Compound & Space group & Theory & Result \\
\hline
CoIrGa₂ & P4/mmm, no. 123 & DFT-r2SCAN & D(E_F) with spin-orbit interaction 0.28 per eV per atom \\
Tl2AlCr2Se6 & C2/m & DFT-r2SCAN & D(E_F) with spin-orbit interaction 0.28 per eV per atom \\
Rh₂IrSn₄ & C2/m, no. 12 & DFT-r2SCAN & D(E_F) with spin-orbit interaction 0.40 per eV per atom \\
Ag₅Ge₂Te₇ & C2, no. 5 & r2SCAN+rVV10 & D(E_F) with spin-orbit interaction 0.35 per eV per atom \\
RhIrPt & P4/nmm, no. 129 & DFT-r2SCAN & D(E_F) with spin-orbit interaction 1.15 per eV per atom; atomisation energy per atom including spin-orbit effects 5.63 eV/atom \\
Pd₂InBi & P4/mmm, no. 123 & DFT-r2SCAN & D(E_F) with spin-orbit interaction 0.39 per eV per atom \\
Ca3Mn2SbO9 & P-1 & r2SCAN+U & D(E_F) with spin-orbit interaction 0.03 per eV per atom \\
LaCu2Sn & P63/mmc & DFT-r2SCAN & D(E_F) with spin-orbit interaction 0.86 per eV per atom \\
TiTaMn₄ & F-43m, no. 216 & DFT-r2SCAN & D(E_F) with spin-orbit interaction 0.89 per eV per atom; atomisation energy per atom including spin-orbit effects 4.25 eV/atom \\
HfFeC & P-62m, no. 189 & DFT-r2SCAN & D(E_F) with spin-orbit interaction 0.30 per eV per atom; atomisation energy per atom including spin-orbit effects 6.36 eV/atom \\
Li₂Ti₂RhIrGa₂ & P-4m2, no. 115 & DFT-r2SCAN & D(E_F) with spin-orbit interaction 0.72 per eV per atom \\
CaPdAuGa₂ & I-4m2, no. 119 & DFT-r2SCAN & D(E_F) with spin-orbit interaction 0.40 per eV per atom \\